[HSE06 hybrid DFT] 4H-CSi (space group P6_3mc), interstitial manganese (remark: a lower state may be missing; less sure for a partly filled d or f shell; a charge may not be stable; the host's gap may be too narrow; this method missed its lab check): transition level above valence band (+1/0) = 2.56 eV, transition level below conduction band (+1/0) = 0.58 eV, transition level above valence band (0/-1) = 2.74 eV, transition level below conduction band (0/-1) = 0.40 eV
[PBE0-D3(BJ)//ωB97X-D3(BJ)] gas-phase SiCl3⁺ production via e⁻ + SiCl3(NiPr2) → SiCl3⁺ + NiPr2 + 2e⁻ (remark: not checked against measurements): thermochemical threshold energy at 0 K = 11.85 eV
[DFT (PBEsol)] bcc-Nb Σ17(334) STGB ([1-10] tilt axis) (remark: the same calculation in r2SCAN missed its lab check): grain boundary energy = 1.196 J/m²
[PBE0-D3(BJ)] gaseous Sn(allyl)Me3: shortest Sn-C distance (centre to ligand) = 2.147 Å, longest Sn-C distance (centre to ligand) = 3.886 Å, intrinsic atomic orbital charge on the central Sn = 1.19 e, Bader charge on the central Sn = 1.60 e